PBE predicts that Hf2SnS5 (hafnium tin sulfide) (P3m1) has an enthalpy of formation of -1.3 eV atom⁻¹.
r²SCAN+U gives Na2CrReO6 (sodium chromium rhenium oxide) (P2_1/c) a largest atomic magnetic moment of 2.25 μB, a μ_0M of 0.00 T and an energy change from FM to the most stable non-FM ordering of -68.7 meV per magnetic atom.
PBEsol gives Co4Be3As (cobalt beryllium arsenide) (Im-3m) a density of 7.58 g cm⁻³ and a DOS(E_F) of 0.24 per eV per atom.
PBE gives Sc3B2H4 (R-3m) a density of 3.20 g cm⁻³, a decomposition energy (negative if stable) of 44 meV per atom, a cohesive energy (E_coh) of 4.46 eV atom⁻¹ and a DOS(E_F) of 0.26 per eV per atom.
r²SCAN predicts that double perovskite La2MgZrO6 has a net magnetic moment μ of 0.0 μB per atom.
r²SCAN predicts that double perovskite barium manganese tungstate has an energy required to liberate one O2 molecule of 8.45 eV per molecule and a relative mass loss Δm/m_0 for the first O2 release step of 10.5 %.
r²SCAN gives Lu3Pt4Al7 (Immm) an enthalpy of formation of -1.0 eV atom⁻¹.
the free ion's multiplets gives U4BeSi3 (uranium beryllium silicide) (Pmm2) a μ_eff (free f ion, 300 K) of 3.8 μB.
HSE06 predicts that Li6CS (P4/mmm) has a calculated E_gap of 1.5 eV.
r²SCAN+rVV10 gives SrCaI3 (Cmc21) a first-step mass loss due to I release of 25.0 %.
r²SCAN predicts that Ca2TcO4 (calcium technetium oxide) (Pbam) has an enthalpy of formation of -2.6 eV atom⁻¹.
r²SCAN gives ZrMnFe intermetallic (Imma) a net magnetic moment μ of 1.2 μB per atom.